Calculated properties

Compound, System, Method, Remark, Result
pristine Ru(0001), "reaction Ru(acac)3 → C15H20O6Ru* + H* (by C-H scission; Ru(acac)3 = tris(acetylacetonato)ruthenium) at a full inhibitor layer of aniline (bound by aniline → C6H6N* + ½ H2; 1.9 per nm²), 1.57 nm² cell", optB88-vdW//r2SCAN+rVV10, not checked against measurements, ΔE_rxn (separated reactants → adsorbed products) -1.40 eV
clean TiN(100), "reaction [C2H2N3]* + Mo(CO)6 → [C2H2N3]Mo(CO)5* + CO at a full inhibitor layer of 1,2,4-triazole (bound by triazole → C2H2N3* + ½ H2; 5.6 per nm²), 1.78 nm² cell", r2SCAN+rVV10, not checked against measurements, ΔE_rxn (separated reactants → adsorbed products) -0.18 eV; E(separated products) − E(separated reactants) 0.06 eV
hydrogen-passivated Si0.5Ge0.5(100)-(2×1) surface with a single H on every dimer atom, "reaction Si-H* + RuCp2 → Si-Ru(C5H5)* + CpH (with further changes of bonds; RuCp2 = bis(cyclopentadienyl)ruthenium), 1.22 nm² cell", r2SCAN+rVV10, not checked against measurements; one random arrangement of the alloy; other bonds change too, E(separated products) − E(separated reactants) 0.29 eV
pristine Mo(110), "reaction C3H9Si* → CH3* + C2H6Si* at a full inhibitor layer of chlorotrimethylsilane (bound by SiMe3Cl → SiC3H9* + Cl*; 2.0 per nm²), 1.54 nm² cell", RPBE//r2SCAN+rVV10, r2SCAN+rVV10 missed its lab check on layers' densities and losses; the products may lie far above their lowest places, "E_rxn, adsorbed final state 0.12 eV"
amorphous-like RuO2 layer on Ru(0001) with 3.8 surface OH per nm² (modelling Ru's native oxide), "reaction Ru(tmm)(CO)3 → Ru(tmm)(CO)2* + CO (Ru(tmm)(CO)3 = tricarbonyl(trimethylenemethane)ruthenium) at a full inhibitor layer of pyridine (bound by pyridine → pyridine*; 1.9 per nm²), less one molecule per cell,, 1.57 nm² cell", rev-vdW-DF2//r2SCAN+rVV10, not checked against measurements; its electronic state is in doubt; one patch of a glass that a learned potential made, E(separated products) − E(separated reactants) 0.62 eV
(-111) facet of monoclinic HfO2 bearing 2.3 terminal and 2.3 bridging hydroxyl (OH) groups per square nanometer, "reaction O-H* + MoCl5 → O-MoCl4* + HCl at a full inhibitor layer of (dimethylamino)trimethylsilane (bound by SiMe3(NMe2) + H* → SiC3H9* + C2H7N; 3.1 per nm²), less one molecule per cell,, 1.31 nm² cell", r2SCAN+rVV10, not checked against measurements; the reference layer relaxed to a lower form, E(separated products) − E(separated reactants) -0.27 eV
"SiO2(101) (α-cristobalite, 4.9 single SiOH/nm²)", "reaction O-H* + Mo(PhEt)2 → O-Mo(PhEt)(PhEt·H)* (Mo(PhEt)2 = bis(ethylbenzene)molybdenum), 1.63 nm² cell", r2SCAN+rVV10, not checked against measurements, ΔE_rxn (separated reactants → adsorbed products) -0.70 eV
pristine Cu(111), "reaction [C3H3N2]* + Ru(tmm)(CO)3 → [C3H3N2]Ru(tmm)(CO)2* + CO (Ru(tmm)(CO)3 = tricarbonyl(trimethylenemethane)ruthenium) at a full inhibitor layer of imidazole (bound by imidazole → C3H3N2* + ½ H2; 6.1 per nm²), less one molecule per cell,, 1.48 nm² cell", rev-vdW-DF2//r2SCAN+rVV10, not checked against measurements, ΔE_rxn (separated reactants → adsorbed products) 0.86 eV